1. pristine IrO2(110) surface, etch step *OH + *OH → *O + H2O(g) (H2O forming from OH and a neighbouring OH; once the site has reacted with 2 HF), surface unit cell of 1.20 nm²: RPBE//r2SCAN+rVV10 (remark: not checked against measurements; its electronic state is in doubt; the initial surface may have a lower form) E_a 2.27 eV
2. β-phase Si3N4(0001) with 6.0 Si-H and 6.0 NH per square nanometre, etch step (*N)2(*NH)SiH + HF(g) + HF(g) → (*N)2SiHF···*NH2 + HF(g) (HF adding across the Si-N back bond (to *NH), with a second HF as the proton's relay), 1.50 nm² supercell: HSE06-D3(BJ)//r2SCAN+rVV10 with a CCSD(T) cluster correction (remark: r2SCAN+rVV10 missed its lab check on barriers) forward barrier from the adsorbed state 0.68 eV, TS energy relative to isolated reactants -0.11 eV, transition-state energy relative to the adsorbed products 0.20 eV, maximum energy increase from any state to any later state along the reaction path, counting desorption 0.91 eV
3. Co(0001) surface, no adsorbates or surface termination groups, reaction Me* + H* → CH4 (ligand's removal by adsorbed hydrogen; following CH4 → Me* + H*), surface cell area 0.84 nm²: r2SCAN+rVV10 (remark: not checked against measurements; a higher saddle may lie on the way) E_a 1.24 eV, barrier for the back reaction of the adsorbed products 0.88 eV
4. hydroxylated monoclinic HfO2(-111) surface with terminal and bridging OH densities of 2.3 and 2.3 nm⁻², respectively, reaction O-Zr(NMe2)3* + H2O → O-Zr(NMe2)2(OH)* + HNMe2 (co-reactant's ligand exchange; following O-H* + Zr(NMe2)4 → O-Zr(NMe2)3* + HNMe2; the grafted Zr is bonded to two O of the surface), surface cell area 1.31 nm²: ωB97M-V//r2SCAN+rVV10 (remark: r2SCAN+rVV10 missed its lab check on barriers; the barrier may be largely the molecule's release from another site) E_a (relative to the adsorbed state) 1.47 eV, E_TS relative to separated reactants 0.13 eV, barrier for the back reaction of the adsorbed products 1.37 eV
5. adsorbate-free Si(001)-(2×1) with one As atom immediately below the reaction site, reaction SiH2Cl2(g) → SiHCl2* + H* (dissociative adsorption) at the two atoms of one dimer (bare Si and bare Si), surface cell area 2.36 nm²: HSE06-D3(BJ)//r2SCAN+rVV10 (remark: r2SCAN+rVV10 missed its lab check on barriers; its electronic state is in doubt) E_a (relative to the adsorbed state) 0.50 eV, ΔE‡_overall, largest rise from any state to a subsequent one 0.50 eV
6. α-cristobalite SiO2(101) with a single-silanol density of 4.9 nm⁻², reaction O-GaEt(OH)* + H2O → O-Ga(OH)2* + C2H6 (co-reactant's ligand exchange; following O-H* + GaEt3 → O-GaEt2* + C2H6 and then O-GaEt2* + H2O → O-GaEt(OH)* + C2H6; the grafted Ga is bonded to one O and one OH of the surface), 1.63 nm² surface cell: r2SCAN+rVV10 (remark: this method missed its lab check on barriers; a higher saddle may lie on the way) forward barrier from the adsorbed state 1.87 eV, TS energy relative to isolated reactants 0.84 eV, reverse reaction barrier, measured from an intermediate 1.76 eV
7. pristine anatase TiO2(001), etch step Cl2(g) → Cl (on 1 O and 1 Ti) + Cl (on 1 Ti), with the surface's Ti-O parted (Cl2 breaking its Cl-Cl bond), surface unit cell of 1.28 nm²: rev-vdW-DF2//r2SCAN+rVV10 (remark: not checked against measurements; a higher saddle may lie on the way; a lower path may exist; the saddle covers only a later part of the step; the surface is metastable, as it has a lower form) activation energy referenced to the starting configuration of the path 0.04 eV, transition state energy with respect to the separated reactants -0.75 eV
8. Cl-terminated Ge(001)-(2×1) except at the reaction site, reaction C2H2(g) → C2H2* (addition to dangling bonds; one C atom bonds to each site) at the two atoms of one dimer (bare Ge and bare Ge), surface cell area 2.56 nm²: HSE06-D3(BJ)//r2SCAN+rVV10 with a ωB97M-V cluster correction (remark: r2SCAN+rVV10 missed its lab check on barriers) E_a (relative to the adsorbed state) 0.55 eV, E_TS relative to separated reactants -0.33 eV, E_a,rev 1.80 eV
9. hydroxylated hexagonal La2O3(0001) at a coverage of 10.0 OH per nm², reaction O-Ta(NtBu)(NEt2)2* + H2O → O-Ta(NtBu)(NEt2)(OH)* + HNEt2 (co-reactant's ligand exchange; following O-H* + Ta(NtBu)(NEt2)3 → O-Ta(NtBu)(NEt2)2* + HNEt2; the grafted Ta is bonded to one O and one OH of the surface), surface cell area 1.20 nm²: ωB97M-V//r2SCAN+rVV10 (remark: r2SCAN+rVV10 missed its lab check on barriers; the barrier may be largely the molecule's release from another site) E_a (relative to the adsorbed state) 0.29 eV, E_TS relative to separated reactants -0.46 eV, barrier for the back reaction of the adsorbed products 0.47 eV, energetic span δE, max(E_j − E_i) with state j after state i, desorption included 0.57 eV
10. 3C-SiC(001) (2×1), H-covered apart from the site, reaction B(CH3)3(g) → B(CH3)2* + CH3* (dissociative adsorption) at the two atoms of one dimer (bare Si and bare Si), surface cell area 1.52 nm²: RPBE//r2SCAN+rVV10 (remark: r2SCAN+rVV10 missed its lab check on barriers; a lower path may exist) E_a (relative to the adsorbed state) 0.09 eV, E_TS relative to separated reactants 0.50 eV, reverse barrier relative to an intermediate state 1.89 eV, ΔE‡_overall, largest rise from any state to a subsequent one 0.50 eV
11. (2×1)-reconstructed Si(100) surface with each dimer atom capped by a single Cl, etch step (*O)2(*SiCl)SiCl → the surface without it + SiCl2(g) (SiCl2 leaving, with its neighbour's Cl; O inserted in two of its back bonds), 1.18 nm² supercell: r2SCAN+rVV10 (remark: this method missed its lab check on barriers; a spin crossing wasn't calculated; for the first to leave a perfect terrace; its electronic state is in doubt; other bonds change too; the products lie above the transition state; the saddle covers only part of the step) E_a 2.98 eV
12. amorphous Si2N2O surface with 1.7 NH2/nm², 3.4 OH/nm² and 3.4 NH/nm², etch step (*NH)(*O)SiF2 + HF(g) + HF(g) → (*NH)SiF3 + *OH + HF(g) (HF breaking the Si-O back bond, with a second HF as the proton's relay; once the site has reacted with 1 HF), at the Si initially bonded to F at 1.58 and 1.60 Å, O at 1.62 Å and N at 1.68 Å, breaking its 1.62 Å bond, 1.18 nm² cell: RPBE//r2SCAN+rVV10 (remark: r2SCAN+rVV10 missed its lab check on barriers; a higher saddle may lie on the way; a proton is already shared or passed in the adsorbed state; its edge-sharing tetrahedra may be unusually reactive; one patch of a glass that a learned potential made; one site of one small amorphous model; the saddle covers only a later part of the step; the surface is metastable, as it has a lower form) forward barrier from the adsorbed state 1.94 eV
13. clean Si(001)-2×1, strained by +3.0% in its plane, reaction Te (adatom) + Si (top layer) → Te (top layer) + Si (adatom) (an adatom's exchange into the top layer), 2.51 nm² cell: rev-vdW-DF2//r2SCAN+rVV10 (remark: not checked against measurements; a bare dimer is flat rather than buckled in some state; its electronic state is in doubt; on this stretched face a flat dimer may be lower) activation barrier, largest rise from a minimum to a saddle 1.85 eV
14. Si0.5Ge0.5(100)-(2×1), with one H on each dimer atom, etch step (*Ge)(*Si)(*SiH)Ge(OH) + H2O(g) → (*Ge)(*SiH)Ge(OH)2 + *SiH (H2O breaking the Ge-Si back bond), at the Ge that starts bonded to O at 1.81, Si at 2.40, Si at 2.48 and Ge at 2.45 Å, whose 2.40 Å bond breaks, 1.22 nm² cell: HSE06-D3(BJ)//r2SCAN+rVV10 (remark: r2SCAN+rVV10 missed its lab check on barriers; one random arrangement of the alloy) forward barrier from the adsorbed state 1.89 eV, TS energy relative to isolated reactants 1.43 eV, E_a,rev 1.01 eV
15. (110) facet of MgF2, ligand transfer F* + AlCl3 → Cl* + AlFCl2, which hands Cl to a top Mg atom (originally bonded to 5 F), surface unit cell of 1.58 nm²: r2SCAN+rVV10 (remark: this method missed its lab check on barriers; no saddle was found; the ligand ends on another atom) activation energy E_a, referenced to the adsorbed state 2.58 eV
16. otherwise clean GaN(10-10), reaction N2H4(g) + C2H5* → N2H3* + C2H6(g) (exchange with a surface group; the molecule's H atom bonds to the surface group's C atom, and the rest of the molecule stays on the surface) at a surface Ga atom, a neighbouring N bears H, 1.32 nm² cell: rev-vdW-DF2//r2SCAN+rVV10 (remark: not checked against measurements) E_a (relative to the adsorbed state) 1.97 eV, E_TS relative to separated reactants -0.03 eV, barrier for the back reaction of the adsorbed products 0.85 eV
17. clean (11-20)-oriented AlN surface, reaction Si2H6(g) → SiH3* + SiH3* (dissociative adsorption; SiH3 goes to the N atom and SiH3 to the Al atom) at two bonded surface atoms (bare Al and bare N), 1.07 nm² surface cell: r2SCAN+rVV10 (remark: this method missed its lab check on barriers; a higher saddle may lie on the way) forward barrier from the adsorbed state 0.45 eV, TS energy relative to isolated reactants -1.31 eV, E_a,rev 0.95 eV
18. clean MgO(100), etch step CF4(g) → CF3 (on 1 Mg and 1 O) + F (on 1 Mg), with the surface's Mg-O parted (CF4 breaking its C-F bond), 1.41 nm² supercell: HSE06-D3(BJ)//r2SCAN+rVV10 (remark: not checked against measurements; a lower path may exist) forward barrier from the adsorbed state 2.58 eV, TS energy relative to isolated reactants 2.34 eV, E_a,rev 2.86 eV, effective activation energy E_a,eff (greatest rise from any state to any later state) 2.58 eV
19. amorphous Si:H at 10 at.% H concentration (cell composition H12Si108), reaction Si-Si + HBr → Si-Br + H-Si of one molecule with one Si-Si bond, for the bond with the lowest-lying transition state identified: rev-vdW-DF2 on r2SCAN+rVV10 geometries (remark: barely checked against measurements; a learned potential made the glass; probably about 0.2 eV too low, to judge by coupled cluster on molecules; the molecule may have easier ways to react; the attacked bond doesn't fully break) E_TS − E(lowest state of the molecule beside the bond) 0.23 eV
20. clean Si(001)-(2×1) under −3.0% biaxial strain, reaction Ga (second layer) + Si (top layer) → Ga (top layer) + Si (second layer) (direct exchange between the top two layers; the two bonded atoms swap places directly, with no adatom or vacancy to help), surface cell area 2.22 nm²: rev-vdW-DF2//r2SCAN+rVV10 (remark: not checked against measurements; the reference surface relaxed to a lower form) E_a 0.72 eV
21. (10-14) facet of CoCl2, ligand transfer Cl* + Al(CH3)3 → CH3* + AlCl(CH3)2, which hands CH3 to a top Co atom (originally bonded to 5 Cl), surface unit cell of 1.49 nm²: RPBE//r2SCAN+rVV10 (remark: r2SCAN+rVV10 missed its lab check on barriers; a higher saddle may lie on the way; a lower path may exist) activation energy E_a, referenced to the adsorbed state 0.66 eV, transition state energy with respect to the separated reactants 0.85 eV, highest overall barrier between any state and a later state, with the desorption step counted 0.85 eV
22. bare Pt(111), reaction O2 → O* + O* (dissociative adsorption), 1.07 nm² cell: r2SCAN+rVV10 (remark: this method missed its lab check on barriers; its electronic state is in doubt) E_a (relative to the adsorbed state) 0.49 eV, E_TS relative to separated reactants -0.28 eV, ΔE‡_overall, largest rise from any state to a subsequent one 0.49 eV
23. adsorbate-free bixbyite Y2O3(111), etch step *Y + *OH + HCl(g) → *Y-Cl + H2O(g) (HCl turning OH into H2O; once the site has reacted with 1 HCl), 1.94 nm² supercell: HSE06-D3(BJ)//r2SCAN+rVV10 (remark: not checked against measurements) forward barrier from the adsorbed state 0.47 eV, TS energy relative to isolated reactants 0.08 eV, transition-state energy relative to the adsorbed products 1.21 eV, maximum energy increase from any state to any later state along the reaction path, counting desorption 0.60 eV
24. Ta(110) with 4.9 Cl per nm² on its terrace, etch step *TaCl2 + *Cl → TaCl3(g) (the Ta is an adatom, and takes Cl from the terrace), 1.23 nm² cell: RPBE//r2SCAN+rVV10 (remark: not checked against measurements; a higher saddle may lie on the way) E_a 0.67 eV, highest overall barrier between any state and a later state, with the desorption step counted 3.14 eV